Calculated properties

Compound	Symmetry	Case	Theory	Result
O8 Ti1 Zr3	P-43m, #215	-	DFT-HSE06	formation energy -3.53 eV per atom
Al1 As4 In2 Y1	I4/mmm, #139	-	DFT-r2SCAN	density 5.943 g/cm³; mean distance to the nearest neighbour 2.695 Å; lattice constant a 5.702 Å; lattice constant c 11.09 Å; mean distance from the As site to its first shell of neighbours 2.784 Å
calcium zirconium trioxide (CaZrO3)	P4/mbm, #127	-	DFT-HSE06	computed band gap 4.89 eV
Cd1 Ge1 Na2 S4	Pmn21, #31	-	DFT-HSE06	computed smallest direct gap 2.966 eV; median energy of the optical transitions 7.559 eV
Co14 Fe1 Pt1	Amm2, #38	-	EAM (force field)	volume 11.3 Å³ per atom
Pt1 S6 Ti2	P-3m1, #164	using the Hf2PtS6 cell parameters	r²SCAN+rVV10	computed band gap 0.42 eV
Nb2Ni	Fmmm	Fmm2 order	DFT-HSE06	density of states within about 0.4 eV of the Fermi level 0.650 states/eV per atom
Sn3SiS4Se4	P2/m	+1.5% biaxial strain in the (100) plane	HSE06+D3	computed band gap 1.51 eV